Computed values

* gaseous ZnF⁺, singlet, cation of: zinc monofluoride: ωB97X-D3(BJ) d(Zn–F) 1.716 Å
* the transition state of the gas-phase ligand exchange AlF3 + Zn(C2H5)2 → Al(C2H5)F2 + Zn(C2H5)F, singlet path: ωB97X-D3(BJ) forming Zn–F bond length 2.18 Å, Zn–F Mayer bond order (forming bond) 0.24
* prereaction complex for the ligand exchange RuF5(g) + Zn(C2H5)2(g) → Ru(C2H5)F4(g) + Zn(C2H5)F(g), quartet: ωB97X-D3(BJ) (remark: spin-contaminated) Zn–F separation for the bond created by the reaction 1.97 Å, bond order (Mayer) of the Zn–F bond formed on going from reactants to products 0.34